Calculated properties

According to rev-vdW-DF2, a 5-layer stack of InSe in AbbA CaaC BccB CaaC AbbA stacking (atomic planes listed from the bottom, A/B/C for anions and a/b/c for cations) (remark: not checked against measurements) has a calculated band gap of 0.53 eV. At the DFT-r2SCAN level, a defect pair of a carbon substitutional on boron and the hydrogen interstitial in boron nitride (F-43m, no. 216) (charge 0, C3v symmetry, atom: the defect's H, with 1 C and 1 N as neighbours) shows a single-atom (Einstein) wavenumber (stiffest axis, with all other atoms held) of 2729 cm-1, a single-atom (Einstein) wavenumber (middle axis, with all other atoms held) of 1536 cm-1 and a single-atom (Einstein) wavenumber (softest axis, with all other atoms held) of 1525 cm-1. According to r2SCAN ΔSCF, an In atom (with a share of the trapped electrons; neighbours O at 2.13, 2.19, 2.21, 2.28 and 2.41 Å; nearest metal Ga at 2.63 Å; 1.92 Å from the defect) at an O vacancy (charge 0; the missing O was bonded to 1 In and 2 Ga; nearest metals Ga at 1.5 Å, In at 1.9 Å, Ga at 2.2 Å, Ga at 3.4 Å and Ga at 3.5 Å) in a-InGaZnO (In:Ga:Zn = 3:2:1) (remark: not checked against measurements; a learned potential made the glass) has a core-level In 3d binding-energy shift (relative to its element's mean in the defect-free film) of -0.58 eV. According to ωB97X-D3(BJ), the transition state of the gas-phase protolysis Ti(N(CH3)2)2Cl2 + N2H4 → Ti(N(CH3)2)(NH2NH)Cl2 + HN(CH3)2 (singlet reaction channel) has a Ti-N distance (breaking bond) of 2.12 Å, a Ti-N Mayer bond order (breaking bond) of 0.62, a H-N distance (breaking bond) of 1.20 Å, a H-N Mayer bond order (breaking bond) of 0.57, a Ti-N distance (forming bond) of 2.14 Å and a Ti-N Mayer bond order (forming bond) of 0.86.